Task: estimate the PBEsol on HSE06 geometries result for the (Mg_{Zr}–Nb_{Zr}) defect complex in monoclinic ZrO2 [P21/c, #14] (charge -2, spin 1/2, about C1 symmetry, nucleus: Zr with 7 O at 2.06 to 2.28 Å, 3.44 Å from the atom with the most spin) (remark: hardly checked against measurements for such a metal; the isotropic part is numerically unsure by about 3 MHz; the isotropic part lacks core polarization).
Answer: a_iso(⁹¹Zr) -12.8 MHz

Task: estimate the HSE06 on r2SCAN geometries result for an O atom (bonded to 1 In, 1 Ga and 2 Zn at 1.95 to 2.09 Å) in amorphous In-Ga-Zn-O (In:Ga:Zn = 1:1:2) (defect-free quenched configuration #8) (remark: such values missed their lab check; a learned potential made the glass).
Answer: ¹⁷O QCC (C_Q) 2.46 MHz

Q: What does rev-vdW-DF2 give for N2O(ads) → NO(ads) + N(ads) on Ru(0001) with 0.6 nm⁻² of preadsorbed para-cymene (1.59 nm² cell, cymene: p-cymene) (remark: not checked against measurements)?
A: The reaction energy at infinite separation of the adsorbed species is -2.25 eV.

Q: What does HISS give for V_O–Se complex near the a-Al2O3/a-InGaZnO4 interface (in the amorphous InGaZnO4, 0.2 Å away from interface 1) (remark: one site in one model; a metastable level in HSE06; the glass itself may hold the carrier; includes a wider rearrangement of the stack; its depth differs with its charge; the same calculation in HSE06 missed its lab check)?
A: The (+2/+1) charge transition level above the a-InGaZnO4 VBM is 3.47 eV.

Q: What does DFT-r2SCAN give for the recoil ejection of S from the surface of clean Cu(111) + 13.7 S/nm² (outermost S atom with 4 S-Cu bonds to the surface, recoil along the outward surface normal, 0.66 nm² cell, 0 K) (remark: this method missed its lab check on differences between elements' cohesive energies)?
A: The energy cost of removing a neutral sulfur atom with all atomic positions fixed is 6.68 eV.

Q: What does DFT-PBEsol give for the point defect As_{i} in wurtzite AlN [P63mc, #186] (electrically neutral, paramagnetic with 1 unpaired e⁻)?
A: The minimum arsenic–nitrogen separation r_min is 1.83 Å, the bond-stretching force constant k between As and its nearest N neighbor is 20.9 eV/Å², the minimum arsenic–aluminum separation r_min is 2.24 Å, the bond-stretching force constant k between As and its nearest Al neighbor is 14.7 eV/Å², the d(As–Al) for the 2nd closest Al atom is 2.27 Å and the bond-stretching force constant between arsenic and its 2nd closest aluminum atom is 12.4 eV/Å².

Task: estimate the RPBE on r2SCAN geometries result for the point defect Li_{i} in Ti2AlC [P63/mmc, #194] (remark: not checked against measurements; a structure wasn't relaxed in its final electronic state).
Answer: Li defect formation energy (reference: elemental bulk Li) 1.11 eV

Task: estimate the r2SCAN ΔSCF on HSE06 geometries result for an O atom (bonded to 2 Si at 1.63 Å with an angle of 169°; 4.6 Å from the defect's centre; 0.2 Å into the Si from the Si/SiO2 interface at the channel's lower face) at an O vacancy (charge 0; 2.3 Å into the amorphous SiO2 from the SiO2/Hf0.5Zr0.5O2 interface nearest the channel's lower face) in a stack of Hf0.5Zr0.5O2 on Si(001) with an interfacial SiO2 layer (remark: atoms' shifts narrowly missed their lab check; one small model of the interface; includes a wider rearrangement of the stack; includes this model's interface dipole).
Answer: O 1s core-electron binding energy (CEBE) minus its mean inside the amorphous SiO2 on the channel's top face without the defect -1.12 eV

Q: What does ωB97M-V/SMD//B3LYP-D4 give for the third transition state in the aqueous cleavage of the Si-Si bond of SiF2-Si on an edge of a ten-atom cage cut from silicon and capped with H, as on a (100) face (a cluster model of silicon) by water (helped by NH3) (3 further explicit waters, etchant at 1 mol/L, associative path; at this point: Si-Si breaks)?
A: The WBI of the Si–Si bond to the leaving group is 0.10, the partial charge on the central Si from IAO population analysis is 1.62 e and the IAO charge q(Si) of the leaving atom is -0.42 e.

Q: What does r2SCAN with a full core hole give for an O atom (of a hydroxyl; neighbours Ga at 1.92 Å (which has 4 O), Ga at 1.94 Å (5 O); H at 0.990 Å; 0.99 Å from the defect) at interstitial H (charge +1; as a hydroxyl; nearest metals Ga at 2.4 Å, Ga at 2.4 Å, Ga at 2.6 Å, Ga at 2.9 Å and Ga at 2.9 Å) in a-Ga-Zn-O (cation ratio Ga:Zn = 2:1) (remark: such values missed their lab check; a learned potential made the glass; includes a lasting rearrangement of the glass)?
A: The O K-edge NEXAFS onset shift referenced to the same atom without the defect is 1.76 eV and the change in oxygen K-edge X-ray absorption centroid energy from that of the same atom without the defect is 0.94 eV.

Task: estimate the PBEsol on rescaled r2SCAN geometries result for an isolated 0.8 nm thick (100) slab of CuAl2 [I4/mcm, #140] (8-layer slab, Al-terminated on both sides, outermost Al–Al interlayer spacing 1.09 Å before relaxation, ordered H adlayer on the top surface at 3.5 atoms/nm²) (remark: this method missed its lab check on elements' work functions).
Answer: average work function of the top and bottom surfaces 4.57 eV

Q: What does DFT-PBEsol give for interstitial H in ZnTe [F-43m] (charge -1)?
A: The minimum hydrogen–zinc separation r_min is 1.72 Å, the d(H–Zn) for the 2nd closest Zn atom is 1.74 Å, the interatomic distance r(H–Zn) to the 3rd through 4th closest Zn atoms is 2.78 Å, the minimum hydrogen–tellurium separation r_min is 3.09 Å, the d(H–Te) for the 2nd–3rd nearest Te atoms is 3.10 Å and the distance from H to each of its 4th through 5th closest Te neighbors is 3.13 Å.

Task: estimate the PBEsol on rescaled r2SCAN geometries result for a free-standing 1.07 nm thick (001) film of TiSi2 [Fddd] (with a the shortest axis and c the longest, 5 atomic layers, with 5.1 Cl atoms/nm² adsorbed in an ordered layer on the top face, 300 K, current along [1-10]) (remark: not checked against measurements).
Answer: ballistic conductance per unit width 4.39 G₀/nm, ballistic conductance normalised to cross-sectional area 0.320 ×10¹⁵ S/m², ballistic conductance per area normalized to the bulk value 0.513 and fraction of bulk conductivity at the same constant scattering time 0.336

Task: estimate the r2SCAN molecular dynamics result for the recoil ejection of SiBr from the surface of initially clean Si(100)-p(2×2) (asymmetric dimers) with 1.7 HBr/nm² added (one run with SiBr recoiling as a unit at an initial 18.89 eV along the outward normal, bound to the surface by 3 Si–Si bonds, its Si starting 2.08 Å below the uppermost atom, 1.18 nm² supercell at 0 K).
Answer: backward pull on the SiBr unit 72.46 fs into the trajectory 1.61 eV/Å, backward pull on the SiBr unit 84.42 fs into the trajectory 1.07 eV/Å, backward pull on the SiBr unit 96.98 fs into the trajectory 0.70 eV/Å, backward pull on the SiBr unit 110.08 fs into the trajectory 0.42 eV/Å and backward pull on the SiBr unit 123.28 fs into the trajectory 0.22 eV/Å

Q: What does DFT-r2SCAN give for the (Ag_{Zn}–Al_{Zn}) defect complex in wurtzite ZnO [P63mc, #186] (charge +1, C1 symmetry, local vibrational mode: the 2nd highest of 8, mainly a stretch of O-Al) (remark: its lab check passed, but had no case like this)?
A: The harmonic vibrational frequency is 694 cm^-1 and the harmonic wavenumber after ¹⁶O → ¹⁸O isotopic substitution of one oxygen atom 1.79 Å from the defect's aluminum is 682 cm^-1.

Task: estimate the r2SCAN+rVV10 result for the reaction Si-O + CH3OH → Si-OCH3 + H-O of one molecule with one Si-O bond in organosilicate glass (SiCOH) with CH2 as a quarter of its bridges (modelled as Si32C16O48H32) (at one 1.62 Å bond picked as typical, with the attacked Si bonded to 3 O and 1 C, and the leaving O to 2 Si at an angle of 133° to the bond, at the transition state) (remark: the glass is a bond-switching model; the highest of 2 saddles).
Answer: imaginary frequency ν‡ with the rest of the glass network frozen 197 cm^-1, Si···O separation of the attacked centre and the leaving atom 1.92 Å, distance between the attacked Si and the O of the molecule 1.83 Å, O–H distance (O from the molecule, H the transferred atom) 1.47 Å and internuclear distance r from the migrating H to the leaving-group O 1.03 Å

Q: What does PBEsol ΔSCF on r2SCAN+rVV10 geometries give for an N atom (in C2H5N; bonded to 2 C, and to 2 W of the surface) of the adsorbed product of the step NMe2* → MeN=CH2* + H* (earlier: NMe2 is adsorbed alone) on bare W(110) (coverage 0.88 per nm²) (remark: its lab check passed, but had no case like this; the product may have lower forms)?
A: The binding energy of the N 1s photoemission line (zero at the Fermi level, calibrated using one measured line) is 398.82 eV.

Q: What does ωB97M-V/SMD//B3LYP-D4 give for the third transition state in the aqueous cleavage of the Si-N bond of Si(OH)3-N(SiH3)2 (a cluster model of silicon nitride) by H2O2 (keeping its O-O bond) (3 further explicit waters, etchant at 1 mol/L, associative path; at this point: Si-N breaks)?
A: The Wiberg index of the scissile Si–N bond to the leaving group is 0.20, the partial charge on the central Si from IAO population analysis is 1.88 e and the IAO charge q(N) of the leaving atom is -1.14 e.

Q: What does DFT-r2SCAN give for Be on Al's site at the Al core of the 90° Shockley partial in AlAs [F-43m] (Burgers vector 1/6⟨112⟩, line along ⟨110⟩, glide plane (111), core structure: glide set, with the double-period reconstruction, one defect per 16.1 Å of line)?
A: The nearest-neighbor distance of Be in bulk, q = -1 is 2.31 Å and the Löwdin atomic charge on Be in the bulk (q = -1) is 1.38 e.

Q: What does r2SCAN on r2SCAN+rVV10 geometries give for a vacuum-separated ZrO2 (-111) slab containing 6 cation layers and constructed from the monoclinic structure (space group P21/c) (H2O coverage of 2 per face, 1 Sr in place of Zr and 1 missing O per 44 Å² cell, dopants in the second cation plane from the surface) (remark: not checked against measurements; sensitive to the arrangement of H)?
A: The change in the vacuum level difference across the slab relative to the undoped slab (surface closer to the dopants minus surface farther away) is -0.62 eV.

Task: estimate the DD-RSH-CAM result for the point defect W_{Si} in HfSiO4 [I41/amd, #141] (remark: spin-orbit coupling matters here, and is left out; less sure for a partly filled d or f shell).
Answer: (1+/2+) thermodynamic transition level above the valence band edge 4.29 eV, (1+/2+) thermodynamic transition level below the conduction band edge 4.60 eV, (0/1+) thermodynamic transition level above the valence band edge 5.23 eV, (0/1+) thermodynamic transition level below the conduction band edge 3.66 eV, (1-/0) thermodynamic transition level above the valence band edge 6.51 eV and (1-/0) thermodynamic transition level below the conduction band edge 2.39 eV

Task: estimate the r2SCAN+rVV10 result for tetragonal (P42/nmc) HfO2 with La on 12.5% of the cation sites and compensating vacancies on 3.12% of the O sites, with the dopants filling adjacent cation planes in turn, normal to the polar phase's a axis (stress-free, Hf28La4O62 cell) (remark: not checked against measurements; the tetragonal cell is distorted, and is tetragonal only on average).
Answer: pseudocubic short-axis length 5.118 Å, median of the three pseudocubic lattice parameters 5.168 Å and longest pseudocubic axis 5.175 Å

Q: What does DFT-r2SCAN give for interstitial O near the interface of amorphous HfO2 on amorphous In2O3 (2.3 Å into the amorphous In2O3 from interface 2, bonded to 1 In + 1 O at charge +2, bonded to 3 In at charge -2, Fermi level at the VBM of amorphous In2O3, against O2 molecules) (remark: one site in one model; not checked against measurements)?
A: The defect formation energy E_f for q = 0 is 0.99 eV.

Q: What does r2SCAN with HSE06 band edges give for the point defect Sc_{Sr} in cubic SrTiO3 (remark: a further charge may be stable; this method missed its lab check)?
A: The highest stable charge q is 1 e and the lower end of the stable charge-state range is 0.00 e.

Task: estimate the HSE06 ΔSCF result for an O atom (bonded to 3 Hf at 2.01 to 2.21 Å; 2.9 Å from the defect's centre; 2.9 Å into the amorphous HfO2 from the SiO2/HfO2 interface nearest the channel's upper face) at an O vacancy (charge 0; 3.5 Å into the amorphous HfO2 from the SiO2/HfO2 interface nearest the channel's upper face) in a stack of HfO2 on Si(110) with an interfacial SiO2 layer (remark: atoms' shifts narrowly missed their lab check; one small model of the interface; not converged with the cell's size).
Answer: O 1s CLS vs. the same atom with the defect absent -0.16 eV

Q: What does r2SCAN on r2SCAN+rVV10 geometries give for WSe2 (2H polytype, P63/mmc) containing 5.0×10²⁰ Re atoms per cm³ on 3.12% of its W lattice sites (bulk, neutral dopants in a periodic supercell, pristine r2SCAN+rVV10 lattice constants, C2v site symmetry, SOC neglected) (remark: not checked against measurements; another form is close in energy, and other methods may prefer it)?
A: The energy of the conduction valley at 0.25 along K→H above the CBM, undoped host is 0.255 eV, the E_VBM − Ev(K) in the undoped host is 0.225 eV and the change upon doping in how far the K valence valley lies below the VBM is -0.013 eV.

Task: estimate the RPBE//r2SCAN+rVV10 result for the reaction Sn* + 4 F* + Hdmae(g) → Sn vacancy + SnF3(dmae)(g) + HF(g) (dmae = 2-dimethylaminoethoxide) at a top Sn atom (originally bonded to 6 F) on SnF4 (001) (1.65 nm^2 surface supercell) (remark: r2SCAN+rVV10 missed its lab check on which materials etch).
Answer: overall reaction energy per atom removed 1.10 eV

Q: What does r2SCAN ΔSCF on r2SCAN+rVV10 geometries give for a surface O atom (bonded to H and 2 Hf, and to Al of the adsorbate; 0.1 Å above the adsorbate-free surface's top heavy atom) beside the adsorbed product of the step O-H* + AlMe2Cl → O-AlMeCl* + CH4 on hydroxylated monoclinic HfO2(001), with 7.6 bridging OH per nm² (coverage 0.95 per nm²) (remark: its lab check passed, but had no case like this; the product may have lower forms)?
A: The O 1s BE (vs. E_vac of the adsorbate-free surface, one-point calibration to experiment) is 537.37 eV, the O 1s relative binding energy (substrate line set to zero) is 2.07 eV, the O 1s CLS in the initial-state approximation, relative to the substrate peak is 0.87 eV and the O 1s core-level shift from the substrate line (final-state part only) is 1.20 eV.

Q: What does r2SCAN + harmonic transition-state theory give for a C dangling bond (backed by three Si) near the interface of SiO2 on the polar faces of 4H-SiC (0.8 Å into the 4H-SiC from interface 2, the C face, (000-1), of 4H-SiC against SiO2, total charge +1, reaction: among the atoms of C-H + H in a bond of the channel, a step that breaks C-H and Si-H and forms C-H and C-Si) (remark: one path at one site in one model; a more direct path may be much lower; the products have a lower arrangement; only H's modes are counted; no tunnelling; the same calculation in HSE06 missed its lab check)?
A: The kinetic isotope effect on the reverse rate constant, kH/kD, at 125 °C is 2.6.

Task: estimate the DFT-HSE06 result for fluorine substituting for oxygen in amorphous indium gallium oxide with In:Ga = 3:1 (O site with Ga–O = 1.91 Å and In–O = 2.20, 2.21, 2.33 Å before defect formation) (remark: a learned potential made the glass; not checked against measurements; one site in one model; includes a lasting rearrangement of the glass).
Answer: Fermi level, counted upwards from the conduction band minimum, at which the ion takes two electrons and parts into a neutral O vacancy and a distant ion (charge +1) 1.01 eV

Task: estimate the DFT-r2SCAN result for an O atom (bonded to 3 In and 1 Zn at 2.07 to 2.20 Å) in a-In-Zn-O (cation ratio In:Zn = 2:1) (defect-free quenched configuration #3) (remark: such values missed their lab check; a learned potential made the glass).
Answer: ¹⁷O QCC (C_Q) -2.74 MHz and asymmetry parameter of the nuclear quadrupole interaction 0.89

Task: estimate the transition-state theory on rev-vdW-DF2//r2SCAN+rVV10 result for the ligand transfer F* + CH3COOH → CH3COO* + HF, which hands CH3COO to a top Zr atom (originally bonded to 6 F) on β-ZrF4(100) (1.54 nm² cell) (remark: r2SCAN+rVV10 missed its lab check on barriers; a lower path may exist; the products lie above the transition state).
Answer: log10 of the reaction rate per free site (s⁻¹) from the gas at 1 Torr and 350 °C 1.5, log10 of the kinetic constant in s⁻¹ for the adsorbed molecule passing over the barrier at 150 °C -1.4, log10 of the kinetic constant in s⁻¹ for the adsorbed molecule passing over the barrier at 250 °C 1.3 and log10 of the kinetic constant in s⁻¹ for the adsorbed molecule passing over the barrier at 350 °C 3.1